DFT results

Pb3Ge5Se2Te6 (space group Cm, No. 8), uniaxial ε_[100] = +1%, ε⊥ = 0 by DFT (PBEsol) (remark: doubtful: the gap is so narrow that the bands may be inverted) → electron band mass 0.22 m_0
Nb2MoO8 (space group Cmm2, No. 35) by PBEsol+U → electron band mass 1.13 m_0
Ni2Ti3O8 (space group C2/m, No. 12) by r2SCAN meta-GGA (remark: doubtful) → electron band mass 1.17 m_0
SrMg2As2O8 (space group P-3, No. 147) by r2SCAN meta-GGA → electron band mass 0.47 m_0
Cs5HF4 (space group C2/m, No. 12) by DFT (PBEsol) (remark: doubtful) → electron band mass 0.67 m_0
ZnAs2Te (space group R3m, No. 160) by r2SCAN+D3(BJ) (remark: doubtful) → electron band mass 0.22 m_0
Ba4CaTe5 (space group R-3m, No. 166) by vdW-DF → electron band mass 0.33 m_0
CHN5O3 (space group Cc, No. 9), uniaxial ε_[001] = -2.4%, ε⊥ = 0 by r2SCAN+rVV10 (remark: doubtful) → electron band mass 7.22 m_0